formula, symmetry, method, remark, ΔEf [eV/atom]
monoclinic indium gallium aluminum antimonide (InGaAlSb3), Cm, mBEEF, -, -0.22
tetragonal hafnium platinum silicide (HfPt2Si2), I4/mmm, PET-OMat-S (machine-learned potential), -, -0.74
Ni2Ag5, C2/m, hybrid DFT (HSE06), -, 0.24
RbAgTe, P-6m2, DFT (LDA), -, -0.62
trigonal tin lead silicide (Sn3Pb3Si2), P3m1, r2SCAN+SOC, -, 0.25
rhombohedral scandium indium sulfide (Sc2In2S), R-3m, AM05, -, -0.91
rhombohedral Zn3BeSTe3, R3m, DFT (PBEsol), -, -0.46
orthorhombic AlCu2PdPt2Ti3, Amm2, AM05, doubtful: it includes the strain energy of another functional's geometry, -0.63
monoclinic silver indium gallium telluride (Ag3In2GaTe6), C2, DFT (LDA), -, -0.19
tetragonal strontium cadmium oxide (SrCdO2), P4/mmm, r2SCAN+D3(BJ)-ATM, -, -2.11
Na2Li2CaP2, R-3m, DFT (PBEsol), -, -0.69
D019 Ir3Mo, -, SOGGA11, -, -0.36
orthorhombic Ta-Al-Ir compound TaAlIr3, Cmcm, DFT (PBEsol), -, -0.54
tetragonal InAgGeO4, I-4, r2SCAN+D3(BJ), doubtful: it includes the strain energy of another functional's geometry, -1.37
orthorhombic hafnium niobium nitride (Hf2NbN), Cmmm, DFT (PBEsol), -, -0.84
Sn3Ge5, R3m, hybrid DFT (HSE06), doubtful: it includes the strain energy of another functional's geometry, 0.09
orthorhombic titanium zirconium boride (TiZrB2), Amm2, vdW-DF-cx, -, -0.77
orthorhombic beryllium zinc oxide (BeZn2O3), Imm2, RPA@r2SCAN, -, -2.12
tetragonal Ru-Co-Al compound RuCo2Al3, P4/mmm, DFT (r2SCAN), -, -0.60
tetragonal strontium indium aluminum selenide (SrInAlSe4), P4/nbm, PET-MAD-S 1.6 (machine-learned potential), -, -1.35
trigonal SnCsO6I, P312, hybrid DFT (HSE06), -, -1.02
tetragonal perovskite SnSrO3, -, MACE-MPA-0 (machine-learned potential), -, -2.38
tetragonal SiTe2, I-42d, hybrid DFT (HSE06), doubtful: it includes the strain energy of another functional's geometry, -0.10
orthorhombic strontium scandium oxide (SrSc2O4), Ama2, SevenNet-0 (machine-learned potential), -, -3.21
BaSrGa4, F-43m, MS-PBEl, -, -0.38
cubic ruthenium cobalt gallium germanide (RuCoGaGe), F-43m, AM05, -, -0.28
Li2BaSrSb2, P-3m1, DFT (r2SCAN), -, -1.14
tetragonal InAlLa2Ca4O2, I4/mmm, MACE-MPA-0 (machine-learned potential), -, -1.43
FeCo3Ni2, P2/m, DFT (LDA), doubtful: it includes the strain energy of another functional's geometry, 0.03
monoclinic Ga2ZnSe3S, Cm, r2SCAN+D4, -, -0.80
orthorhombic niobium zirconium titanium nitride (NbZr2TiN4), Pmm2, hybrid DFT (HSE06), -, -1.60
orthorhombic AlInB2Sb3P, Pmm2, PET-MAD-S 1.6 (machine-learned potential), -, 0.18